Calculated properties

| Crystal | System | Theory | Remark | Transition-state energy relative to that on the clean surface, both referenced to the gas phase [eV] |
|---|---|---|---|---|
| the reaction CH3CH2OH* → CH2CH2OH* + H* on Rh(111) precovered with 1.9 (Cp) per nm² | 1.57 nm² cell | r2SCAN+rVV10//rev-vdW-DF2 | the same calculation in rev-vdW-DF2 missed its lab check on clean surfaces' barriers; the slab's lower magnetic state isn't used; it binds differently on the clean surface; the clean surface's cell may differ in width | 0.24 |
| decomposition of N2H4* into NH2NH* and H* over Ru(0001) with MeCp preadsorbed at 1.9 × 10¹⁴ cm⁻² | 1.59 nm² cell | r2SCAN+rVV10//rev-vdW-DF2 | the same calculation in rev-vdW-DF2 missed its lab check on clean surfaces' barriers; the clean surface's cell may differ in width | 0.41 |
| the reaction Ir(MeCp)(cod)* → Ir(cyclo[CCH2CH2CHCHCH2CH2CH])(MeCp)* + H* on Ir(111) precovered with 5.0 O per nm² | 1.61 nm² cell, cod: 1,5-cyclooctadiene | rev-vdW-DF2 | this method missed its lab check on clean surfaces' barriers; the clean surface's cell may differ in width; the clean surface's value is doubtful | 0.41 |
| dissociation of adsorbed H2O2 into adsorbed OOH and H on Mo(110) with 1.7 preadsorbed ethylbenzene molecules per nm² | 1.75 nm² cell, PhEt: ethylbenzene | r2SCAN+rVV10//rev-vdW-DF2 | the same calculation in rev-vdW-DF2 missed its lab check on clean surfaces' barriers; the search may have missed a lower arrangement of the layer; only an estimate, as no saddle converged; a reactant or product has no intact minimum; the clean surface's cell may differ in width; the clean surface's value is doubtful | 0.19 |
| splitting of surface-bound WF6 into adsorbed WF5 and one fluorine adatom on the silicon-terminated (112) face of tetragonal WSi2 precovered with 6.4 chlorine atoms per square nanometer | 1.24 nm² cell | r2SCAN+rVV10//rev-vdW-DF2 | the same calculation in rev-vdW-DF2 missed its lab check on clean surfaces' barriers; the layer has a lower arrangement that the search missed; the surface itself rearranges; may include a further rebuilding of the surface; it binds differently on the clean surface; the clean surface's value is doubtful | 1.49 |